## ScNbB4 (Immm), (112) surface
r2SCAN results
electron work function: 4.1 eV

## Ca2Pd3Zn (R-3m), (01-15) surface
r2SCAN results
electron work function: 3.2 eV

## ReTa3 (Immm, No. 71), (103) surface
r2SCAN results
electron work function: 3.8 eV

## BMn2Re (Cmcm, No. 63), (023) surface
r2SCAN results
electron work function: 4.7 eV

## Cu2Ga8Sr (I4/mmm, No. 139), (102) surface
r2SCAN results
electron work function: 3.8 eV

## TiNbTe4 (P2/m), (001) surface
r²SCAN+D4 results
electron work function: 4.8 eV

## IrSb3Th (Pbcm, No. 57), (101) surface
r2SCAN results
electron work function: 4.3 eV

## Ni8Pt (Immm, No. 71), (103) surface
r2SCAN results
electron work function: 4.9 eV

## Bi2Rh3 (R-3m, No. 166), (01-18) surface
r2SCAN results
electron work function: 4.3 eV

## B2 AlRh, (210) surface
PBEsol results
electron work function: 4.5 eV

## CRu3Th (Pm-3m, No. 221), (110) surface
r²SCAN+rVV10 results
electron work function: 3.9 eV

## GeOSi6SnY (R-3m, No. 166), (01-18) surface
r2SCAN results
electron work function: 4.1 eV

## Hf3C2N (Immm), (010) surface
r2SCAN results
electron work function: 3.0 eV

## HO8Sr9 (I4/mmm, No. 139), (110) surface
r²SCAN+rVV10 results
electron work function: 3.0 eV

## Bi3LaNb2O11PbTe (C2/m, No. 12), (001) surface
r2SCAN results
electron work function: 5.9 eV

## Mg10N (C2/m, No. 12), (15-1) surface
r2SCAN results
electron work function: 3.5 eV

## Re2Ta2Ti (I4/mmm, No. 139), (107) surface
PBEsol results
electron work function: 4.6 eV

## BiO4TeY4 (P4/mmm, No. 123), (102) surface
r2SCAN results
electron work function: 3.8 eV

## LaNaO6Rh2 (Pmn21, No. 31), (120) surface
r2SCAN results
electron work function: 5.1 eV

## Ba3N (P63/mcm, No. 193), (10-10) surface
r²SCAN+rVV10 results
electron work function: 2.7 eV

## CaCuNiP2 (P4/nmm, No. 129), (102) surface, without spin polarization
r2SCAN results
electron work function: 4.1 eV

## FeZn3 (P63/mmc, No. 194), (0001) surface
r2SCAN results
electron work function: 4.5 eV

## Ta2Os4ZnSn (P4/mmm), (113) surface
r2SCAN results
electron work function: 4.4 eV

## NOTi6 (P-31c, No. 163), (11-22) surface
r2SCAN results
electron work function: 3.9 eV